Simulation summary

wurtzite-type AlN with lanthanum substituted on 8.33% of the cation sites ((0001) layer biaxially strained by -1%, one Al₄₄La₄N₄₈ quasirandom cell, no configurational averaging) was studied in r2SCAN+rVV10 (remark: this method missed its lab check), where its electromechanical coupling coefficient k_t² equals 4.7 %.
Within r2SCAN+rVV10, (Zn, Ti)-codoped w-GaN with Zn on 8.33% and Ti on 8.33% of cation sites ((0001) layer biaxially strained by 0%, one Ga₄₀Zn₄Ti₄N₄₈ quasirandom cell, no configurational averaging) (remark: not checked against measurements) is found to have an electromechanical coupling coefficient k_t² of 2.1 %.
Within GGA-PBEsol, wurtzite AlN with Mg on 4.17% of the cation sites and V on 2.08% of the cation sites (stress-free, one quasi-random Al45Mg2VN48 cell) (remark: the same calculation in r2SCAN+rVV10 missed its lab check) is found to have an electromechanical coupling coefficient k_t² of 8.0 %.
wurtzite-type GaN with scandium substituted on 50% of the cation sites ((0001) layer biaxially strained by +1%, one Ga₂₄Sc₂₄N₄₈ quasirandom cell, no configurational averaging) was studied in LDA (remark: not checked against measurements), where its electromechanical coupling coefficient k_t² equals 38.8 %.
wurtzite Al0.75Sc0.25N with C on 2.08% of the anion sites and O on 2.08% of the anion sites (stress-free, one quasi-random Al36Sc12CN46O cell) was studied in GGA-PBEsol (remark: the same calculation in r2SCAN+rVV10 missed its lab check), where its electromechanical coupling coefficient k_t² equals 19.4 %.
Within GGA-PBEsol, w-ZnO with 8.33% Se on the anion sublattice (no applied stress or strain, modeled with a Zn₄₈O₄₄Se₄ cell) (remark: not checked against measurements) is found to have an electromechanical coupling coefficient k_t² of 6.3 %.
Within GGA-PBEsol, wurtzite-type GaN with indium substituted on 16.7% of the cation sites ((0001) layer biaxially strained by +1%, one Ga₄₀In₈N₄₈ quasirandom cell, no configurational averaging) (remark: not checked against measurements) is found to have an electromechanical coupling coefficient k_t² of 2.6 %.
Within LDA, wurtzite GaN in which Mg replaces 2.08% of the cations and O replaces 2.08% of the anions (stress-free, Ga₄₇MgN₄₇O SQS supercell, one configuration) (remark: not checked against measurements) is found to have an electromechanical coupling coefficient k_t² of 1.8 %.